Calculated properties

Compound; Symmetry; System; Method; Remark; Result
Cr₈P₅(031) slab; Amm2; top layer Cr, then Cr and P; r²SCAN; -; work function 4.24 eV
RhSb; Pnma; -; r²SCAN; -; N(EF) including spin-orbit coupling 0.37 per eV per atom
Ba3Sn2P4; P21/c; C on P's site, site 4e at 0.47 0.07 0.28, in the growth that favours it most; r2SCAN+rVV10 with HSE06 band edges; -; energy of formation for net charge -1 with the electron chemical potential at the VBM 3.60 eV
K3Cu2F7; I4/mmm; (101) surface, ending in half a plane of K over F, K and F; r²SCAN; -; local moment on the copper atoms nearest the surface 0.70 μ_B
LaAl(100) slab; Cmcm; top layer La, then 2 Al; r²SCAN; -; outward relaxation of surface La atoms relative to the slab center -0.09 Å
BiAsO4; I41/a; (101) surface, ending in Bi over O, from the bulk band edges; HSE; -; ionization potential (IP) 7.09 eV
AgMo6S8; R-3; -; r²SCAN; -; formation energy -0.75 eV atom⁻¹
cubic distrontium silicide(111) slab; -; top layer Sr, then Si; r²SCAN; -; outward relaxation of surface Sr atoms relative to the slab center 0.01 Å
CuTh₂(PO₄)₃(100) slab; C2/c; top layer half a layer of O, then P, from the bulk band edges; HSE; -; ionization potential (IP) 6.59 eV
Al(OH)₂I·2H₂O(110) slab; C2/c; top layer H, then I; r2SCAN+rVV10; -; surface energy per unit area 0.21 J/m^2
Tb₃CuSiSe₇; P6₃; V_Si defect; HSE; "further charges may be stable; 4f levels left out"; "trap level Et − Ev (−2/−4) 1.51 eV; trap depth Ec − Et (−2/−4) 0.84 eV"
Cu4Mo5O17; P-1; (1-10) surface, ending in O over Cu, O and 2 O; r²SCAN; -; outward relaxation of surface O atoms relative to the slab center 0.04 Å
β-gallia; -; Zr_Ga–Hᵢ center; PBE0; -; trap level Et − Ev (+2/0) 4.19 eV
GaAlAsP; R3m; Al and Ga on each other's sites, charge: 0; r²SCAN; -; defect formation energy E_form of a closely spaced antisite pair -0.06 eV
cobalt arsenic sulfide (CoAsS); Pca2₁; (010) surface, top layer S, then Co, from the bulk band edges; HSE; -; EA 4.26 eV
gallium niobate (GaNbO₄); C2/m; Mg_Ga defect; r2SCAN with HSE06 band edges; -; "unpaired electron count at charge +2 1; unpaired electron count at charge +1 0.00; unpaired electron count at charge 0 1; unpaired electron count at charge -1 0.00"